Compound; Case; Theory; Remark; Cu 2p3/2 core-level binding energy (CLBE, Fermi-level reference, aligned to one measured peak) [eV]; Cu 2p3/2 binding energy shift relative to the substrate peak [eV]
pristine Cu(111); "surface Cu atom (bonded to 9 Cu, and to S of the adsorbate; 0.1 Å above the adsorbate-free surface's top heavy atom; one of 2 alike) beside the adsorbed product of the step EtSH → SEt* + H* (EtSH dissociates at a bond to H), surface coverage 1.14 nm⁻²"; PBEsol ΔSCF on r2SCAN+rVV10 geometries; "its lab check passed, but had no case like this; the product may have lower forms"; 932.74; -0.07